Computed values

compound  symmetry  case  functional  E_surf [J/m²]
Zr5Sb3O  P63/mcm  (10-12) face  r²SCAN  1.06
Sr2Ho3Se6  C2/m  (001) surface  r²SCAN+rVV10  0.81